Computed values

Within HSE06, a Si atom occupying an Al lattice site next to an O vacancy in theta-Al2O3 (remark: Si_Al–v_O(+3) is lower with its parts further apart) is found to have a binding energy (positive = bound) for Fermi energy at the valence band edge of -1.13 eV.
A substitutional As impurity next to a substitutional As impurity in C (Fd-3m, cubic) was studied in HSE06, where its binding energy (positive = bound) for Fermi energy at the valence band edge equals -3.20 eV and its binding energy (positive = bound) for Fermi energy at mid-gap equals -3.20 eV.
Within HSE06, a Sr atom occupying a La lattice site next to a Sr atom occupying a La lattice site in rhombohedral LaAlO3 is found to have a binding energy (positive = bound) for Fermi energy at mid-gap of -0.12 eV and a binding energy (positive = bound) for Fermi energy at the conduction band edge of -0.12 eV.
Interstitial H next to the O self-interstitial in monoclinic ZrO2 was studied in HSE06, where its binding energy (positive = bound) for H_i^{•} + O_i^{••} → (H_i-O_i)^{•••} equals -0.17 eV.